Simulation summary

With r²SCAN + a Boltzmann size-effect model, we obtain for MgPd5P [P4/mmm, tetragonal] ((110) top surface, current in that plane and perpendicular to [1-10], single crystal with fully diffuse surfaces) (remark: not checked against measurements; its bulk resistivity comes from a calculation that missed its lab check) a ρ(295 K) of a square wire, w = h = 5 nm of 21.9 micro-ohm cm, a ρ(295 K) of a square wire, w = h = 10 nm of 15.6 micro-ohm cm and a ρ(295 K) of a square wire, w = h = 20 nm of 12.3 micro-ohm cm.
Calculations on intact Ga–O bond near the amorphous Al2O3/amorphous InGa3Zn2O8 interface (0.9 Å into the amorphous InGa3Zn2O8 from interface 2, total charge 0, reaction: Ga-O + H2O → Ga-OH + H-O) with RPBE + transition-state theory with a kT/h prefactor (remark: one path at one site in one model; not checked against measurements) yield a common logarithm of the zero-point-corrected back-reaction rate in s⁻¹ at 125 °C of 4.5 and a common logarithm of the zero-point-corrected back-reaction rate in s⁻¹ at 400 °C of 8.2.
Calculations on B1-phase Al0.67Sc0.33N with Lu occupying 4.17% of cation sites (stress-free, one quasi-random Al30Sc16Lu2N48 cell) with r²SCAN+rVV10 yield a cell volume divided by the number of cation sites of 19.16 Å³.
With DFT-r2SCAN, we obtain for H (interstitial) at a grain boundary in RuAl (CsCl prototype, symmetric tilt, Σ5 (210)[001]) (0.84 solute atoms per nm²) (remark: not checked against measurements) a segregation energy relative to the equivalent site in bulk RuAl (negative if bound), most stable site of -0.41 eV.
Calculations on the gas-phase reaction of RhCl(CO)2 with HN(CH3)2 to form Rh(N(CH3)2)(CO)2 by proton transfer and HCl elimination with collision-limit rate theory on ωB97M-V//ωB97X-D3(BJ) (remark: this method missed its lab check on rates; no saddle was found, and the real rate may be far lower; the pair may be trapped as a complex) yield a log₁₀ of an upper limit to the reaction efficiency per collision at 100 °C in the high-pressure limit of -11.9, a log₁₀ of an upper limit to the reaction efficiency per collision at 200 °C in the high-pressure limit of -9.7, a log₁₀ of an upper limit to the reaction efficiency per collision at 300 °C in the high-pressure limit of -8.3 and a log₁₀ of an upper limit to the reaction efficiency per collision at 400 °C in the high-pressure limit of -7.3.
With r²SCAN ΔSCF, we obtain for a N–O defect pair (N(Ge)–O(i)) in Ge (at the measured lattice, charge -1, atom: O with 2 Ge at 1.77 to 1.81 Å, part of the defect) (remark: such values missed their lab check; one k-point can split like atoms by about 0.3 eV) an O 1s core-level shift with respect to the oxygen interstitial in the 0 charge state of 0.02 eV, an O 1s initial-state CLS vs. O_i (q = 0) of 0.03 eV and a final-state relaxation contribution to the O 1s BE shift (reference: O interstitial at charge 0) of -0.01 eV.
With scalar-relativistic CCSD(T), we obtain for an isolated pair of neutral Rh and Pd atoms (lowest electronic state found, head-on collision, by centre-of-mass energy) (remark: not checked against measurements) an apsis of the collision at 100 eV of 1.150 Å, an apsis of the collision at 300 eV of 0.919 Å and an apsis of the collision at 1000 eV of 0.696 Å.
With r²SCAN on r²SCAN+rVV10 geometries, we obtain for a surface C atom (bonded to 3 H, and to C of the adsorbate; 0.3 Å below the adsorbate-free surface's top heavy atom) beside reacted benzaldehyde (turned into C8H9O (with CH3 from the slab, on Si)) on α-cristobalite SiO2(101) with 2.4 OSiMe3 and 2.4 OH per nm² (coverage 0.61 per nm²) (remark: one of several forms of this termination; other products may be lower) a ground-state q_Bader(C) of 0.01 e and a Bader charge on C in the core-hole state, including the charge of the hole of -1.07 e.
With r²SCAN+rVV10, we obtain for atomic H adsorbed on Si(111), with one H on each top Si atom (coverage 0.87 per nm²) (remark: not checked against measurements; at best metastable, as a reacted form is lower in r2SCAN+rVV10; a bond of the surface opens) an adsorption energy, defined as E(adsorbate/surface) − E(surface) − E(free adsorbate) of -0.81 eV and an adsorption energy using one-half the total energy of free H2 as the zero of 1.53 eV.
With DFT-r2SCAN, we obtain for a Zn atom (bonded to 4 O; to 5 O without the defect; 3.93 Å from the defect) at an O vacancy holding one H (charge -1; as H on metal; the missing O was bonded to 1 In and 3 Zn; nearest metals In at 1.4 Å, Zn at 1.8 Å, Zn at 2.1 Å, Zn at 2.7 Å and Zn at 3.3 Å) in amorphous indium zinc oxide with an atomic In:Zn ratio of 1:3 (remark: not checked against measurements; a learned potential made the glass; it may ionize in a larger cell; metals trap two of the electrons, and in HSE06 such forms are almost never as stable as charge +1; without the cell's charged background, about 0.2 eV higher per unit of positive charge; with the core hole its sign may differ) an initial-state Zn 1s core-level binding energy shift relative to the Zn average in the defect-free film of 0.11 eV and a change in the atom's initial-state Zn 1s binding energy on introducing the defect of -0.22 eV.
With DFT-HSE06, we obtain for a Si vacancy near the interface of pseudomorphic Si0.75Ge0.25 on Si(001) (4.8 Å into the Si from interface 1, at a site bonded to 4 Si) (remark: one site in one model; this method missed its lab check) a vertical charge transition level above the Si0.75Ge0.25 VBM (charge 0 → -1) of 0.69 eV, a Franck-Condon shift in the final state of the 0 → -1 charge transition of 0.22 eV, a vertical charge transition level above the Si0.75Ge0.25 VBM (charge -1 → 0) of 0.32 eV, a Franck-Condon shift in the final state of the -1 → 0 charge transition of 0.15 eV and a configuration-coordinate difference ΔQ between the 0 and -1 charge states of 3.5 amu^½ Å.
Calculations on an O atom (bonded to 4 In; 2.58 Å from the defect) at interstitial H (charge -1; as H on metal; nearest metals In at 1.8 Å, In at 2.3 Å, In at 2.5 Å, In at 2.5 Å and In at 3.2 Å) in In2O3 in the amorphous state with DFT-r2SCAN (remark: not checked against measurements; a learned potential made the glass; usually not the lowest form at this charge; without the cell's charged background, about 0.2 eV higher per unit of positive charge; with the core hole its sign may differ) yield an initial-state O 1s core-level binding energy shift relative to the O average in the defect-free film of 0.09 eV and a change in the atom's initial-state O 1s binding energy on introducing the defect of 0.35 eV.
With r²SCAN+rVV10//rev-vdW-DF2, we obtain for HCl on Cl-precovered Mo(321) (9.0 Cl/nm²) (1.11 nm² cell) (remark: the same calculation in rev-vdW-DF2 missed its lab check on clean surfaces; an adsorbed state may be short-lived; it binds differently on the clean surface) a coverage-induced change in adsorption energy from the clean surface (positive if weaker) of 0.29 eV.
With optB88-vdW//rev-vdW-DF2, we obtain for cyclo[CCH2CH2CHCHCH2CH2CH] adsorbed on Ir(111) precovered with 3.9 C per nm² (1.03 nm² cell) (remark: the same calculation in rev-vdW-DF2 missed its lab check on clean surfaces; the layer rearranges into a higher form than its reference, and a lower one may exist; the search may have missed a lower arrangement of the layer) a formation energy referenced to gas-phase CH4 and H2 of 6.98 eV and a coverage-induced change in adsorption energy from the clean surface (positive if weaker) of 0.68 eV.
Calculations on a C atom (in C3H9Si; bonded to 3 H and Si; one of 3 alike) of the adsorbed product of the step N-H* + SiMe3(NMe2) → N-SiMe3* + HNMe2 on HfO2(001) (monoclinic, aminated, 3.8 bridging NH2 + 3.8 bridging OH per nm²) (coverage 0.95 per nm²) with HSE06 ΔSCF on r²SCAN+rVV10 geometries (remark: not checked against measurements; the surface is metastable, as it has a lower form; the product may have lower forms) yield a C 1s binding energy shift vs. C bound to 3 H and Si in gas-phase DMATMS of -1.19 eV.
Calculations on gaseous BH3(thf) (name: trihydrido(tetrahydrofuran)boron) with ωB97M-V//ωB97X-D3(BJ) (remark: not checked against measurements) yield a VIE of 10.22 eV and an ionization energy (adiabatic) of 8.56 eV.
Calculations on an O atom (bonded to 3 Ga; 2.87 Å from the defect) at interstitial H (charge -1; as a hydroxyl; nearest metals Zn at 2.4 Å, Zn at 2.4 Å, Ga at 2.5 Å, In at 2.9 Å and Ga at 2.9 Å) in amorphous InGaZnO4 of low density (5.53 g/cm³) with LAK on r²SCAN geometries (remark: such values missed their lab check; a learned potential made the glass; metals trap two of the electrons, and in HSE06 such forms are almost never as stable as charge +1; includes a lasting rearrangement of the glass) yield a ¹⁷O C_Q of 5.34 MHz.
With harmonic transition-state theory on optB88-vdW//rev-vdW-DF2, we obtain for decomposition of adsorbed Ti(NH)I4 to adsorbed TiI4 and adsorbed NH on N/Ti-terminated TiN(100) (remark: the same calculation in rev-vdW-DF2 missed its lab check on barriers; the saddle has no imaginary mode on a rigid slab) a log10 of the forward rate constant in s⁻¹ at 200 °C of -10.1, a log10 of the forward rate constant in s⁻¹ at 300 °C of -6.2 and a log10 of the forward rate constant in s⁻¹ at 400 °C of -3.5.
Calculations on the gas-phase protolysis TiF4 + HN(CH3)2 → Ti(N(CH3)2)F3 + HF with PW6B95-D3(BJ)//ωB97X-D3(BJ) (remark: the same calculation in ωB97M-V missed its lab check on transition metals' reaction enthalpies) yield a H(products) − H(reactants) at 298 K of 66.4 kJ mol⁻¹.
With ωB97X-D3(BJ), we obtain for the HfI4···HOSiH2OSiH2OH reactant complex on the gas-phase pathway to Hf(OSiH2OSiH2OH)I3 + HI (singlet; second reactant: a molecular model of a pair of neighbouring silanols; surface modeled: silica) a relative entropy at 298 K and 1 bar (vs. separated reactants) of -206.3 J/(mol K), a length of the additional Hf-O bond between the two reactants of 2.32 Å, a Mayer bond order of the additional Hf–O bond between the two reactants of 0.36 and a q_Hirshfeld (first reactant fragment) of -0.26 e.
With scalar-relativistic Hartree-Fock, we obtain for a two-atom system of uncharged Ni and Rh in free space (lowest electronic state found, relative to the separate atoms) (remark: not checked against measurements) an interaction potential at an internuclear distance of 0.7 Å of 560.5 eV, an interaction potential at an internuclear distance of 0.8 Å of 322.3 eV, an interaction potential at an internuclear distance of 0.9 Å of 194.4 eV, an interaction potential at an internuclear distance of 1 Å of 121.2 eV, an interaction potential at an internuclear distance of 1.1 Å of 77.03 eV and an interaction potential at an internuclear distance of 1.2 Å of 49.57 eV.
With ωB97M-V//ωB97X-D3(BJ), we obtain for the gas-phase dissociative ionization e⁻ + FeS → Fe + S⁺ + 2 e⁻ (remark: not checked against measurements) a thermochemical onset at 0 K of 13.40 eV.
Calculations on the reaction O-H* + HfCl4 → O-HfCl3* + HCl at a full inhibitor layer of acetic acid (bound by AcOH + OH* → C2H3O2* + H2O; 3.4 per nm²) on a-WO3 with 4.1 OH/nm² (W native oxide model) (1.46 nm² cell, gas at 10 Pa) with transition-state theory on HSE06-D3(BJ)//r²SCAN+rVV10 (remark: not checked against measurements; from a constrained structure, not a true saddle; one patch of a glass that a learned potential made; with estimated vibrations) yield a log10(r_net / s⁻¹) per site at 150 °C, competing reactions neglected of -6.4, a log10(r_net / s⁻¹) per site at 250 °C, competing reactions neglected of -3.4 and a log10(r_net / s⁻¹) per site at 350 °C, competing reactions neglected of -2.9.
Calculations on gaseous C5Me5H (name: pentamethylcyclopentadiene) with r²SCAN-D4//ωB97X-D3(BJ) yield an ionization energy (adiabatic) of 6.76 eV.